- rhombohedral RuNi6Ca3B2 in R-3m, no. 166: r²SCAN volumetric mass density 6.11 g/cc, energy relative to competing phases 41 meV per atom, energy of cohesion 4.66 eV/atom, D(EF) 0.73 per eV per atom